DFT results

Task: estimate the TASK result for a Ga vacancy near the interface of Al2O3 on GaN(0001) (4.2 Å into the GaN from interface 2, the N face, (000-1), of GaN against Al2O3, at a site bonded to 4 N) (remark: one site in one model; the defect moves or rebonds away from this site; includes a wider rearrangement of the stack; not converged with the cell's size; a broken-symmetry spin state; the same calculation in HSE06 missed its lab check).
Answer: effective correlation energy U (charge +2) -0.48 eV and effective correlation energy U (charge +1) -0.18 eV

Task: estimate the HSE06 result for interstitial H near the a-HfO2/a-In2O3 interface (0.5 Å into the amorphous HfO2 from interface 2, bonded to 1 O at charge +1, bonded to 2 In at charge -1) (remark: one site in one model; its depth differs with its charge; this method missed its lab check).
Answer: effective correlation energy U (charge 0) -3.99 eV